Computed values

We ran RPBE on Mn at the Σ13 (320)[001] symmetric tilt grain boundary in fcc Cu (1.45 solute atoms per nm²) (remark: the same calculation in r2SCAN missed its lab check) and found that its E_seg at the most stable site (reference: most stable site in bulk Cu, negative = bound) is -0.28 eV.

When Mn diffusion along the coincidence interface of Cu(111) with β-Si3N4(0001) (9:1 supercell match, relative rotation 0°, with the strain (-0.3% and -0.3%) applied to Si₃N₄) is calculated with RPBE (remark: the same calculation in r2SCAN missed its lab check; an idealized interface), the segregation energy from the Cu lattice interior, most stable bulk site as reference (negative = stable segregation) is -0.37 eV.

When Mn diffusion along the coincidence interface of Cu(111) with Ti-terminated TiN(111) (matched at 4:3 surface cells, rotated by 30°, TiN strained by -2.4% and -2.4%) is calculated with r2SCAN meta-GGA (remark: this method missed its lab check; an idealized interface; may depend on the cell's width), the segregation energy from the Cu lattice interior, most stable bulk site as reference (negative = stable segregation) is 0.02 eV.